DFT results

Task: estimate the HSE06 on r2SCAN geometries (VASP) result for Al on C's site at the stacking fault (4,1) on (0001) in SiC [P63mc] (4H polytype, Zhdanov numbers counted towards the Si face, charge -1, relative to its cubic site in the bulk on the polar fault's lower-energy side) (remark: not checked against measurements; uncertain by about 0.005 eV from the potential step across the fault).
Answer: site energy E<sub>site</sub> in cubic (ABC) stacking at a distance of 0.3 Å from the central plane of the fault in the anion-face direction -0.057 eV and E<sub>site</sub> at d = 2.2 Å from the fault center (cation-face side, cubic layer) -0.142 eV

Task: estimate the r2SCAN (VASP) result for substitutional Ta solute on the Al site at a coherent (111) twin boundary in Al [Fm-3m, cubic] (relative to its site in the bulk) (remark: not checked against measurements; the reference site may not be converged).
Answer: segregation energy in a hexagonally stacked layer 0.0 Å from the fault centre -0.059 eV, site energy at 2.3 Å from the fault center (cubic stacking) 0.106 eV, site energy at 4.6 Å from the fault center (cubic stacking) 0.073 eV and site energy at 6.9 Å from the fault center (cubic stacking) 0.076 eV

Q: What does HSE06 on r2SCAN geometries (VASP) give for Li occupying an interstitial site at a (111) extrinsic fault in Ge [Fd-3m, cubic] (charge +1, relative to its lowest site in the bulk) (remark: not checked against measurements)?
A: The E<sub>site</sub> at d = 0.4 Å from the fault center (next to 4 Ge) is -0.038 eV and the E<sub>site</sub> at d = 3.3 Å from the fault center (next to 6 Ge) is -0.084 eV.

Task: estimate the r2SCAN (VASP) result for interstitial Cu at the antiphase boundary on (110) in GaAs [F-43m] (after sliding sideways from the ideal structure, charge +1, relative to its lowest site in the bulk) (remark: not checked against measurements).
Answer: E<sub>site</sub> at d = 7.0 Å from the fault center (neighbors: 3 As, 3 Ga) 0.017 eV, E<sub>site</sub> at d = 7.8 Å from the fault center (neighbors: 3 As, 3 Ga) 0.026 eV and E<sub>site</sub> at d = 9.0 Å from the fault center (neighbors: 4 Ga, 1 As) 0.221 eV

Q: What does PBEsol give for the Mo impurity on the (0001) surface of Ru [P6<sub>3</sub>/mmc, hexagonal] (unreconstructed, with the B step (close-packed, with a triangular microfacet), on the vicinal (01-19) surface with terraces 10.5 Å wide on average, between A and B steps in turn, one Mo per 8.1 Å of step, relative to Mo in place of a top-layer Ru atom in the terrace's middle) (remark: not checked against measurements)?
A: The site energy E<sub>site</sub> of an impurity substituting for a host Ru atom in the step-edge row is 0.02 eV, the site energy E<sub>site</sub> of an impurity substituting for an outermost-layer Ru atom at the bottom of the step is -0.15 eV, the site energy E<sub>site</sub> as an adatom attached to the step edge (bulk reference for the extra host Ru atom) is 0.67 eV and the E<sub>site</sub> (solute adatom on the terrace, μ_Ru = E<sub>bulk</sub> per atom) is 1.53 eV.

Task: estimate the r2SCAN (VASP) result for Sn on Ga's site at the antiphase boundary on (110) in GaP [F-43m] (after sliding sideways from the ideal structure, charge +1, relative to its site in the bulk) (remark: not checked against measurements).
Answer: E<sub>site</sub> at d = 0.9 Å from the fault center (neighbors: 3 P, 1 Ga) -0.325 eV, E<sub>site</sub> at d = 2.9 Å from the fault center (next to 4 P) -0.019 eV, E<sub>site</sub> at d = 4.9 Å from the fault center (next to 4 P) -0.003 eV and E<sub>site</sub> at d = 6.8 Å from the fault center (next to 4 P) -0.017 eV

Task: estimate the HSE06 on r2SCAN geometries (VASP) result for S substituting for Si at an extrinsic stacking fault (ESF) on (111) in Si [Fd-3m, cubic] (charge 0, relative to its site in the bulk) (remark: not checked against measurements).
Answer: site energy at 1.2 Å from the fault center (cubic stacking) -0.105 eV, segregation energy in a hexagonally stacked layer 2.0 Å from the fault centre 0.041 eV and site energy at 5.1 Å from the fault center (cubic stacking) -0.123 eV